Simulation summary

Within HSE06, the (010) HgPSbSn$_{3}$ surface (P2$_{1}$/m) (6.0 Å film) is found to have a calculated band gap E$_{g}$ of 0.0 eV.